Calculated properties

crystal & space group & case & functional & remark & result \\
\hline
single Co adatom on 1 ML pseudomorphic Rh/Cu(111) & - & - & GGA-PBEsol & the added element's arrangement is assumed & distance to the nearest Rh atom (at its lowest site) 2.32 Å; height above the clean surface's outermost atom (at its lowest site) 1.88 Å; Bader charge (at its lowest site) 0.37 e; magnitude of its Hirshfeld spin moment (at its lowest site) 2.07 μB; energy in the hcp hollow less that in the fcc hollow -0.076 eV \\
a-InGaZnO$_4$ cooled at a rate of 3 × 10¹² K/s & - & interstitial H (charge 0; as H on metal; nearest metals Zn at 1.8 Å, Ga at 2.1 Å, Ga at 2.4 Å, Ga at 2.6 Å and Ga at 3.3 Å) & HSE & not checked against measurements; a learned potential made the glass; the structure isn't a minimum in HSE06 & energy relative to the mean of the two neighbouring charge states (positive if this form is never stable, counting only the hydride at -1) 2.33 eV \\
wurtzite AlN & P63mc & Hf on Al's site next to Li on Al's site, charge +1, spin 1, about Cs symmetry, nucleus: Al with 4 N at 1.87 to 1.89 Å, 1.89 Å from the atom with the most spin, mean of 2 alike, the lower in isotropic coupling's size of 2 such & r²SCAN on HSE06 geometries & - & quadrupole coupling eQVzz/h of ²⁷Al 3.42 MHz; net spin on the atom (in its Voronoi cell) -0.004 electrons \\
gaseous Sn(MeCp)2 & - & name: bis(methylcyclopentadienyl)tin & G0W0@ωB97X-D3(BJ)//ωB97X-D3(BJ) & not checked against measurements & binding energy of occupied level 20 (counted from the highest, with levels of like energy grouped) 26.4 eV \\
(101) surface of α-cristobalite SiO$_2$ with 4.9 Q³ silanols/nm² & - & band of the bend of CH bonded to two C and Ir (mixed with the rock of CH2 bonded to two C; the 8th highest in wavenumber of 8 such; one mode per cell) at the reacting site after the step O-H* + Ir(EtCp)(cod) → O-Ir(cod)* + EtCpH (cod = 1,5-cyclooctadiene), 1.6 nm² surface cell & GGA-PBEsol & such values missed their lab check in r2SCAN+rVV10; another conformer than in r2SCAN+rVV10; the product may have lower forms & harmonic wavenumber 819 cm-1 \\
diamond cubic Si & Fd-3m, no. 227 & S$_{Si}$-Pt$_{Si}$, total spin moment of 1 μB in the -1 charge state and 0 μB in the -2 charge state, with a metastable structure in the -1 charge state & r²SCAN + one-dimensional multiphonon theory with HSE06 coupling & it has rearranged away from the named sites; one charge is never the lowest (negative U); from an extrapolated curve; other routes probably dominate; such values missed their lab check badly, and real capture can be far faster & direct multiphonon capture cross-section at 300 K (electron capture at charge -1) 1e-20 cm²; direct multiphonon capture cross-section at 300 K (hole capture at charge -2) 2e-15 cm² \\
HfZrO$_4$ & Pc, no. 7 & Al$_{Zr}$-Al$_{Hf}$, polar orthorhombic phase, Hf and Zr in alternate (001) planes, charge -1, spin 1/2, about C1 symmetry, nucleus: Zr with 7 O at 2.01 to 2.40 Å, 2.4 Å from the atom with the most spin & HSE & this charge is never the stable one; the isotropic part is numerically unsure by about 3 MHz; the isotropic part lacks core polarization & isotropic ⁹¹Zr hyperfine coupling a 5.65 MHz \\
WOCl$_4$(ads) on Si-terminated t-WSi$_2$(112) (I precoverage = 5.6 nm⁻²) & - & supercell area of 1.24 nm² & r²SCAN+rVV10//rev-vdW-DF2 & the same calculation in rev-vdW-DF2 missed its lab check on clean surfaces; the surface itself rearranges; the layer rearranges into a higher form than its reference, and a lower one may exist; an adsorbed state may be short-lived; the layer has a lower arrangement that the search missed; may include a further rebuilding of the surface; the clean surface was searched harder than the layer; it binds differently on the clean surface & change in adsorption energy from the clean surface (positive if weaker) 1.55 eV \\
gaseous Te(NH2)(OtBu) & - & name: amido(tert-butoxo)tellurium & binary-encounter-Bethe (BEB) theory on Hartree-Fock orbitals with an ωB97M-V threshold & this method missed its lab check & peak total electron-impact ionization cross section 19.0 Å² \\
otherwise unpassivated InSb(110) surface & - & reaction C2H5* → C2H5(g) (desorption of a radical) at a surface In atom, with a bare neighbouring Sb atom, 1.80 nm² surface cell & r²SCAN+rVV10 & - & length of the In-C bond before it breaks 2.19 Å \\
subsurface F_i in Rh(100) & - & 1.7 F/nm², most stable site at a depth of 2.15–4.3 Å & BEEF-vdW on rescaled rev-vdW-DF2 geometries & the same calculation in rev-vdW-DF2 missed its lab check on pure metals & absorption energy (F taken from gaseous HF minus ½ H2, negative if exothermic) 4.97 eV; energy relative to F on the surface 5.13 eV \\
SiO2 on Si(111) (model 2) & - & O dangling bond (backed by one Si) (charge -1; 0.8 Å into the amorphous SiO2 from the interface; nearest its centre are O at 0.0 Å, Si at 1.5 Å and O at 3.0 Å) in a stack & PBEsol on HSE06 geometries & atoms' shifts narrowly missed their lab check; one small model of the interface & initial-state O 1s binding-energy shift caused by the defect (mean over 2 atoms 3.4 Å from the defect's centre) -0.39 eV; initial-state Si 2p binding-energy shift caused by the defect (one atom 3.7 Å from the defect's centre) -0.34 eV; initial-state O 1s binding-energy shift caused by the defect (one atom 3.8 Å from the defect's centre, the lower in value of 2 sorts there) -0.51 eV; initial-state O 1s binding-energy shift caused by the defect (mean over 2 atoms 3.8 Å from the defect's centre, the higher in value of 2 sorts there) -0.36 eV; initial-state Si 2p binding-energy shift caused by the defect (one atom 4.0 Å from the defect's centre) -0.37 eV; initial-state O 1s binding-energy shift caused by the defect (one atom 4.1 Å from the defect's centre) -0.33 eV \\